First-principles data

Sc6PtP2S3 (space group C2/m) was studied in r²SCAN, where its cell volume per atom equals 18.6 Å3/atom.

K2VH2F8 (space group P21/c) was studied in r2SCAN+U, where its cell volume per atom equals 13.7 Å3/atom.

Within r²SCAN, LiSn(CO3)(PO4) (space group P21/m) is found to have a cell volume per atom of 12.6 Å3/atom.

Within r2SCAN+U, CuPtTaO6 (space group P42nm) is found to have a cell volume per atom of 10.9 Å3/atom.

Cu2WSe4 (space group P-42m) was studied in r2SCAN+rVV10, where its cell volume per atom equals 23.9 Å3/atom.

Within r²SCAN, Zr2Cr2Si2C (space group C2/m) is found to have a cell volume per atom of 14.4 Å3/atom.

Within r2SCAN+rVV10, C8H6AgF6N4P (space group Fdd2) is found to have a cell volume per atom of 10.8 Å3/atom.

Within r²SCAN, Y4Se7 (space group P-42m) is found to have a cell volume per atom of 24.1 Å3/atom.

Co2O(PO4) (space group C2/c) was studied in r2SCAN+U, where its cell volume per atom equals 10.8 Å3/atom.

Within r²SCAN, La2Pt2In (space group Cmmm) is found to have a cell volume per atom of 25.6 Å3/atom.

Within r²SCAN, AgCuF6 (space group R-3) is found to have a cell volume per atom of 12.5 Å3/atom.

Within r2SCAN+rVV10, Cs3GaBr4 (space group Pmn21) is found to have a cell volume per atom of 43.3 Å3/atom.